Calculated properties

compound & case & theory & ionization potential [eV] \\
\hline
γ-LiAlO2(001) & t_film = 7.8 Å & WC & 6.34 \\
WMoTe4 & two-dimensional crystal & PBE & 4.79 \\